Zr2NiAl3 (R-3m) was studied in r2SCAN meta-GGA, where its DOS at the Fermi level equals 0.27 per eV per atom.

Within r2SCAN meta-GGA, PPt₃Sr (Cmcm) is found to have a DOS at the Fermi level of 0.45 per eV per atom.

Bi₁₂CaPt₄ (Im3̄) was studied in r2SCAN+rVV10, where its DOS at the Fermi level equals 0.51 per eV per atom.

Within r2SCAN meta-GGA, La₁₀Sb₃Si₃ (P6̄2m) is found to have a DOS at the Fermi level of 0.72 per eV per atom.

Within r2SCAN meta-GGA, Pd₅Pt₅V (P1) is found to have a DOS at the Fermi level of 1.02 per eV per atom.

Within r2SCAN meta-GGA, Y8Pt (P-62m) is found to have a DOS at the Fermi level of 0.95 per eV per atom.

Al₃CaZn₂ (P6/mmm) was studied in r2SCAN meta-GGA, where its DOS at the Fermi level equals 0.43 per eV per atom.

AlV₃ (P4/mmm) was studied in r2SCAN meta-GGA, where its DOS at the Fermi level equals 0.41 per eV per atom.

Ba₃CaPt (Pm3̄m) was studied in r2SCAN meta-GGA, where its DOS at the Fermi level equals 0.64 per eV per atom.

Cl₅Rb₂Tl₂ (Ima2) was studied in r2SCAN+rVV10, where its DOS at the Fermi level equals 0.11 per eV per atom.

SrIr2GeSi (I4mm) was studied in r2SCAN meta-GGA, where its DOS at the Fermi level equals 0.24 per eV per atom.

Within r2SCAN meta-GGA, BSc₆Te₅ (C2/m) is found to have a DOS at the Fermi level of 0.23 per eV per atom.

ScPt4In3 (I4/mmm) was studied in r2SCAN meta-GGA, where its DOS at the Fermi level equals 0.28 per eV per atom.

Within r2SCAN meta-GGA, CrMn₂S₆Tl₂ (C2/m) is found to have a DOS at the Fermi level of 0.36 per eV per atom.

LaZn2Ge2 (I4/mmm) was studied in r2SCAN meta-GGA, where its DOS at the Fermi level equals 0.28 per eV per atom.

Within r2SCAN meta-GGA, GaGeMg₂Rh₄ (P4/mmm) is found to have a DOS at the Fermi level of 0.19 per eV per atom.